| crystal | symmetry | case | functional | remark | result |
|---|---|---|---|---|---|
| rutile ruthenium oxide | - | H_O, 1-in-16 replacement | r2SCAN+D3(BJ)-ATM | - | density of states within about 0.4 eV of the Fermi level 0.594 states/eV per atom |
| K3TiNb2O9 (potassium titanium niobium oxide) | P-3m1, no. 164 | neutral Va_K (site 1 of 2), 30-atom simulation cell | HSE06 | - | density of states within about 0.4 eV of the Fermi level 0.381 states/eV per atom |
| Rh4ZnGe2 (rhodium zinc germanide) | P4/mmm, no. 123 | Cd_Zn, 1-in-4 replacement | BEEF-vdW | - | density of states within about 0.4 eV of the Fermi level 0.374 states/eV per atom |
| Cr4BiSe8 | R-3m | Fe substituting for Cr (site 1 of 2), 1 in 8 | r2SCAN | - | density of states within about 0.4 eV of the Fermi level 0.418 states/eV per atom; spin polarisation near the Fermi level 39.55 %; net spin moment of the cell 23.9 μB; largest spin moment on one atom 3.538 μB |
| IrCu3 intermetallic | P6_3/mmc, no. 194 | neutral Va_Ir, 24-atom simulation cell | PBEsol | - | density of states within about 0.4 eV of the Fermi level 0.848 states/eV per atom |
| Sr2Ag3AlSn4 intermetallic | P-4m2, no. 115 | neutral Al_Sn (site 3 of 3), 30-atom simulation cell | PBEsol | - | density of states within about 0.4 eV of the Fermi level 0.302 states/eV per atom |
| Co2NiAl | R3m | Ru substituting for Co (next to 9 Co and 3 Ni), 6.25% Ru | r2SCAN | - | density of states within about 0.4 eV of the Fermi level 0.758 states/eV per atom; spin polarisation near the Fermi level -45.70 %; net spin moment of the cell 29.65 μB; largest spin moment on one atom 1.996 μB |
| Sr2MgIn7 intermetallic | P-4m2, no. 115 | Zn_In (site 2 of 5), 1-in-28 replacement | optB88-vdW | - | density of states within about 0.4 eV of the Fermi level 0.297 states/eV per atom |
| KV5S8 (potassium vanadium sulfide) | C2/m, no. 12 | neutral Va_V (site 3 of 3), 28-atom simulation cell | HSE06 | doubtful: the average over energy may be far from the value at the Fermi level itself, and can even change the other way | density of states within about 0.4 eV of the Fermi level 0.041 states/eV per atom; spin polarisation near the Fermi level 99.61 % |
| Zr2Co3Si4 (zirconium cobalt silicide) | Cmce, no. 64 | - | PBEsol | - | density of states within about 0.4 eV of the Fermi level 0.555 states/eV per atom |
| Rh5PdSe8 (rhodium palladium selenide) | I-4m2, no. 119 | - | PBEsol | - | density of states within about 0.4 eV of the Fermi level 0.530 states/eV per atom |
| AuInSn intermetallic | P6_3mc, no. 186 | - | HISS | - | density of states within about 0.4 eV of the Fermi level 0.351 states/eV per atom |
| Sr2CaPt4Ga3 intermetallic | C222, no. 21 | Au_Pt (site 3 of 3), 1-in-12 replacement | r2SCAN | - | density of states within about 0.4 eV of the Fermi level 0.450 states/eV per atom |
| Au6CuInSn8 intermetallic | P-3m1, no. 164 | Al_Sn (site 2 of 4), 1-in-24 replacement | r2SCAN+SOC | doubtful | density of states within about 0.4 eV of the Fermi level 0.333 states/eV per atom |
| HfZrTaS6 (hafnium zirconium tantalum sulfide) | P312, no. 149 | neutral Hf_i, 27-atom simulation cell | rVV10 | - | density of states within about 0.4 eV of the Fermi level 0.434 states/eV per atom |
| Mg2Sc6CO | Fm-3m, no. 225 | neutral Va_C, 40-atom simulation cell | HSE06 | doubtful: the average over energy may be far from the value at the Fermi level itself, and can even change the other way | density of states within about 0.4 eV of the Fermi level 0.491 states/eV per atom |